Q: What does DFT-LDA give for zinc incorporated on the aluminum sublattice (Zn$_{Al}$) (site 3 of 3) in monoclinic InAlSe$_{2}$ in Cm (with 11.1% zinc) (remark: doubtful)?
A: The M$_{tot}$ per cell is 0.074 Bohr magnetons and the largest local magnetic moment (spin contribution) is 0.014 Bohr magnetons.

Task: estimate the PW91 result for lead incorporated on the antimony sublattice (Pb$_{Sb}$) (site 1 of 2) in a sheet of Bi$_{2}$Sb$_{2}$S$_{3}$Te$_{3}$ (1-in-4 replacement) (remark: doubtful).
Answer: M$_{tot}$ per cell 0.330 Bohr magnetons and largest local magnetic moment (spin contribution) 0.072 Bohr magnetons

Q: What does DFT (PBE) give for carbon incorporated on the nitrogen sublattice (C$_{N}$) in gamma-Ge$_{3}$N$_{4}$ (with 6.25% carbon) (remark: doubtful)?
A: The M$_{tot}$ per cell is 0.498 Bohr magnetons and the largest local magnetic moment (spin contribution) is 0.111 Bohr magnetons.

Task: estimate the DFT (PBE) result for a neutral vacancy on the manganese sublattice (V$_{Mn}$) in rhombohedral CdMnS$_{2}$ in R3m (28 atoms per supercell).
Answer: M$_{tot}$ per cell 28 Bohr magnetons and largest local magnetic moment (spin contribution) 4.492 Bohr magnetons

Task: estimate the r2SCAN meta-GGA result for nitrogen incorporated on the oxygen sublattice (N$_{O}$) (next to 1 Si) in tetragonal Hf$_{2}$GeSiO$_{8}$ in I$\bar{4}$m2 (with 12.5% nitrogen).
Answer: M$_{tot}$ per cell 1 Bohr magnetons and largest local magnetic moment (spin contribution) 0.572 Bohr magnetons

Q: What does r2SCAN meta-GGA give for chlorine incorporated on the oxygen sublattice (Cl$_{O}$) (next to 2 Ge and 1 Si) in monoclinic SnGe$_{2}$SiO$_{8}$ in C2/m (with 12.5% chlorine) (remark: doubtful)?
A: The M$_{tot}$ per cell is 0.104 Bohr magnetons and the largest local magnetic moment (spin contribution) is 0.041 Bohr magnetons.

Task: estimate the revPBE result for a neutral vacancy on the indium sublattice (V$_{In}$) in CuAu-ordered InGaP$_{2}$ (32 atoms per supercell) (remark: doubtful: the moment doesn't fit the electron count, so bands are partly filled on this k-mesh).
Answer: M$_{tot}$ per cell 0.778 Bohr magnetons and largest local magnetic moment (spin contribution) 0.139 Bohr magnetons

Task: estimate the DFT (PBEsol) result for a neutral Zr vacancy in HfZrO4 in I-4m2 (30-atom cell).
Answer: M$_{tot}$ per cell 4 Bohr magnetons and largest local magnetic moment (spin contribution) 0.544 Bohr magnetons

Q: What does DFT (PBE) give for bismuth incorporated on the molybdenum sublattice (Bi$_{Mo}$) in trigonal WMoSeTe$_{3}$ in P3m1 (1-in-4 replacement) (remark: doubtful)?
A: The M$_{tot}$ per cell is 0.000 Bohr magnetons and the largest local magnetic moment (spin contribution) is 0.000 Bohr magnetons.

Q: What does r2SCAN meta-GGA give for lead incorporated on the aluminum sublattice (Pb$_{Al}$) in trigonal AlBN$_{2}$ in P3m1 (1-in-9 replacement)?
A: The M$_{tot}$ per cell is 1 Bohr magnetons and the largest local magnetic moment (spin contribution) is 0.290 Bohr magnetons.

Task: estimate the DFT (PBEsol) result for bismuth incorporated on the titanium sublattice (Bi$_{Ti}$) in tetragonal Pb$_{2}$ZrTiO$_{6}$ in P4mm (1-in-4 replacement).
Answer: M$_{tot}$ per cell 1 Bohr magnetons and largest local magnetic moment (spin contribution) 0.278 Bohr magnetons

Task: estimate the DFT (PBEsol) result for a neutral vacancy on the nitrogen sublattice (V$_{N}$) (site 1 of 3) in monoclinic Al$_{2}$B$_{3}$N$_{5}$ in C2 (30 atoms per supercell).
Answer: M$_{tot}$ per cell 1 Bohr magnetons and largest local magnetic moment (spin contribution) 0.070 Bohr magnetons

Task: estimate the DFT (PBEsol) result for Ga substituting for Sn in beta-Sn3N4 in P63/m (1 in 12) (remark: doubtful: the cell isn't fully relaxed).
Answer: M$_{tot}$ per cell 0.091 Bohr magnetons and largest local magnetic moment (spin contribution) 0.013 Bohr magnetons

Q: What does DFT (PBEsol) give for a neutral interstitial lithium atom (Li$_{i}$) in tetragonal PbTiO$_{3}$ in P4mm (30 atoms per supercell) (remark: doubtful)?
A: The M$_{tot}$ per cell is 0.333 Bohr magnetons and the largest local magnetic moment (spin contribution) is 0.057 Bohr magnetons.

Q: What does vdW-DF-C09 give for tantalum incorporated on the zirconium sublattice (Ta$_{Zr}$) in tetragonal SiZrO$_{4}$ in I$\bar{4}$m2 (-3.6% biaxial strain in the (001) plane (indexed on the ordered cell), 1 in 5)?
A: The M$_{tot}$ per cell is 1 Bohr magnetons and the largest local magnetic moment (spin contribution) is 0.421 Bohr magnetons.

Q: What does AM05 give for cobalt incorporated on the lithium sublattice (Co$_{Li}$) (site 1 of 3) in monoclinic Li$_{4}$H$_{3}$O$_{3}$Br in P2$_{1}$/m (with 12.5% cobalt)?
A: The M$_{tot}$ per cell is 2 Bohr magnetons and the largest local magnetic moment (spin contribution) is 1.744 Bohr magnetons.